Calculated properties

| compound | symmetry | functional | net spin moment [Bohr magnetons per atom] |
|---|---|---|---|
| Ir3Mn3Ge2B | P-62m, #189 | r²SCAN | 1.44 |
| Zr2Sc3Na3Se10 | C2/m, #12 | r2SCAN+rVV10 | 0.00 |
| LaCs3Sb2 | Ibam, #72 | r2SCAN+rVV10 | 0.00 |
| Hg4B6O11 | Cm | r2SCAN+rVV10 | 0.00 |
| CuK2As | Cmcm, #63 | r²SCAN | 0.00 |
| TiCa2O4 | P21/c, #14 | r2SCANh | 0.00 |
| SnSrBaS4 | Ama2, #40 | GGA-PBE | 0.00 |
| magnesium ditelluride | P21/c, #14 | r²SCAN | 0.00 |
| Co3Fe3Hf2Si4 | P6/mmm, #191 | r²SCAN | 0.40 |
| GaCdAgSe3 | C2221, #20 | r²SCAN | 0.00 |
| antimony trioxide | Iba2, #45 | r²SCAN | 0.00 |
| Cu2CsSb | Fd-3m, #227 | HSEsol | 0.00 |
| CuLuS2 | P63mc, #186 | r²SCAN | 0.00 |
| BaSrO4 | P4/mmm, #123 | r2SCAN+rVV10 | 0.00 |
| cubic perovskite potassium zinc fluoride | - | r²SCAN | 0.00 |
| Mn4MgSe5 | I-4, #82 | r2SCAN+rVV10 | 0.00 |